| Compound | Method | Remark | Reaction barrier referenced to the separately adsorbed reactants [eV] |
|---|---|---|---|
| surface reaction HBr* + O* → OH* + Br* on the Mo(321) surface | r2SCAN+rVV10//rev-vdW-DF2 | the same calculation in rev-vdW-DF2 missed its lab check | 0.10 |
| step in which adsorbed CH3C(O)O and adsorbed O react to give adsorbed CH2C(O)O and adsorbed OH on Ru(10-11) | r2SCAN+rVV10//rev-vdW-DF2 | the same calculation in rev-vdW-DF2 missed its lab check | 1.43 |